Si, Pt at a substitutional site | DD-RSH-CAM | highest stable charge: 1 e | lowest stable charge: -1 e
hexagonal La2O3, Si interstitial defect | HSE06 hybrid DFT (remark: a further charge may be stable; a lower state may be missing; this method missed its lab check) | highest stable charge: 4 e | lowest stable charge: 0.00 e
γ-InSe in R3m, Si on Se's site, on the 3a site with 3 In neighbours at a mean 2.65 Å | r²SCAN+rVV10 with HSE06 band edges (remark: a further charge may be stable) | highest stable charge: 0.00 e | lowest stable charge: -1 e
ZnSe, Ru interstitial defect | r²SCAN with HSE06 band edges (remark: a lower state may be missing) | highest stable charge: 2 e | lowest stable charge: 0.00 e
GaN, Ga-site La | r²SCAN with HSE06 band edges | highest stable charge: 1 e | lowest stable charge: 0.00 e
ordered In0.75Al0.25As in #215, Ti interstitial defect, alloy with an ordered atomic arrangement | HSE06 hybrid DFT (remark: a lower state may be missing; a further charge may be stable; this method missed its lab check) | highest stable charge: 3 e | lowest stable charge: 0.00 e
zinc-blende Ge0.5Si0.5, Ge-site Ba | r²SCAN with HSE06 band edges (remark: a further charge may be stable) | highest stable charge: 0.00 e
CuAu-ordered Ga0.5Al0.5As in #115, Al-site C, alloy with an ordered atomic arrangement | r²SCAN with HSE06 band edges (remark: this method missed its lab check) | highest stable charge: 1 e | lowest stable charge: -1 e
As2Se3 in C2/m, Sn on Se's site, on the 4i site with 3 As neighbours at a mean 2.64 Å | r²SCAN+rVV10 with HSE06 band edges (remark: a further charge may be stable; this method missed its lab check) | highest stable charge: 0.00 e | lowest stable charge: -2 e
ordered Hf0.5Zr0.5O2 in #2, Si interstitial defect, alloy with an ordered atomic arrangement | DD-RSH-CAM (remark: a further charge may be stable; a lower state may be missing; this method missed its lab check) | highest stable charge: 4 e | lowest stable charge: 0.00 e
GaAs, Ga-site Ti | HSE06 hybrid DFT (remark: this method missed its lab check) | highest stable charge: 1 e | lowest stable charge: -1 e
GaSb, Mg interstitial defect | DD-RSH-CAM (remark: a lower state may be missing; a further charge may be stable; this method missed its lab check) | highest stable charge: 2 e | lowest stable charge: 0.00 e
GeAsSe in Pnna, I on Se's site | HSE06 hybrid DFT (remark: this method missed its lab check) | highest stable charge: 1 e | lowest stable charge: -1 e
zinc-blende CdS, As interstitial defect | r²SCAN with HSE06 band edges (remark: a lower state may be missing; the guest may have taken a host atom's site; a further charge may be stable) | highest stable charge: 3 e | lowest stable charge: -1 e
1T-HfS2, Hf-site Ge | DD-RSH-CAM (remark: a charge may not be stable) | highest stable charge: 2 e
GeSi3 in P-4m2, As on Ge's site, an ordered alloy | DD-RSH-CAM (remark: a further charge may be stable; this method missed its lab check) | highest stable charge: 1 e | lowest stable charge: 0.00 e
zinc-blende SiC, C-site Te | HSE06 hybrid DFT (remark: a further charge may be stable) | highest stable charge: 2 e | lowest stable charge: 0.00 e
2H-WS2 in P63/mmc, Ce on W's site | DD-RSH-CAM (remark: a lower state may be missing; not checked against measurements) | highest stable charge: 0.00 e
rutile SnO2 in P42/mnm, interstitial N | DD-RSH-CAM (remark: a lower state may be missing; a further charge may be stable; this method missed its lab check) | highest stable charge: 3 e | lowest stable charge: 0.00 e
Ta3N5 in #63, Ta-site Ni, Wyckoff position 8f, coordinated by 6 N at 2.09 Å on average | HSE06 hybrid DFT (remark: a further charge may be stable; this method missed its lab check) | highest stable charge: 0.00 e | lowest stable charge: -3 e
α-Ga2O3 in R-3c, interstitial N | HSE06 hybrid DFT (remark: a lower state may be missing; a further charge may be stable; this method missed its lab check) | highest stable charge: 5 e | lowest stable charge: -1 e
ordered Sc0.125Al0.875N in #8, N-site O, ordered alloy, lattice site 2a, coordination shell Al ×3, Sc ×1 at avg. 1.92 Å | DD-RSH-CAM (remark: a lower state may be missing; a further charge may be stable; this method missed its lab check) | highest stable charge: 1 e | lowest stable charge: -1 e
Cu2O in #224, Zn interstitial defect | HSE06 hybrid DFT (remark: a lower state may be missing; the guest may have taken a host atom's site; a further charge may be stable; this method missed its lab check) | highest stable charge: 2 e
ZnInGaO4 in #160, O-site N, site 3a, first coordination shell 3 × Ga, average site–Ga distance 1.91 Å | HSE06 hybrid DFT (remark: a charge may not be stable; not checked against measurements) | highest stable charge: 1 e
InP, P-site Se | DD-RSH-CAM (remark: this method missed its lab check) | highest stable charge: 1 e | lowest stable charge: 0.00 e
YAG (Y3Al5O12), Al-site Mg, site 16a, first coordination shell 6 × O, average site–O distance 1.92 Å | r²SCAN with HSE06 band edges (remark: this method missed its lab check) | highest stable charge: 1 e | lowest stable charge: -1 e
tausonite (SrTiO3), Ti-site P | r²SCAN with HSE06 band edges (remark: this method missed its lab check) | highest stable charge: 1 e | lowest stable charge: 0.00 e
cubic Sc2O3 in #206, Sc-site In, site 8a, first coordination shell 6 × O, average site–O distance 2.12 Å | r²SCAN with HSE06 band edges | highest stable charge: 0.00 e | lowest stable charge: -2 e
wurtzite AlN in P63mc, interstitial Co | HSE06 hybrid DFT (remark: a lower state may be missing; a charge may not be stable; this method missed its lab check) | highest stable charge: 3 e
corundum (Al2O3), Al-site vanadium | DD-RSH-CAM (remark: this method missed its lab check) | highest stable charge: 2 e | lowest stable charge: -1 e
trigonal Te, Ti interstitial defect | DD-RSH-CAM (remark: a lower state may be missing; a further charge may be stable; this method missed its lab check) | highest stable charge: 2 e | lowest stable charge: 0.00 e
α-SnO, Sn-site As | r²SCAN+rVV10 with HSE06 band edges (remark: this method missed its lab check) | highest stable charge: 1 e | lowest stable charge: 0.00 e